Within PBEsol+D3, ZnMgO2 [Cmmm] (remark: doubtful: it includes the strain energy of another functional's geometry) is found to have a mixing energy relative to ZnO and MgO in the P42/mnm structure of -3.326 meV atom⁻¹.

Zn3MgO4 [Amm2] was studied in PW91, where its mixing energy relative to ZnO and MgO in the P42/mnm structure equals -4.965 meV atom⁻¹.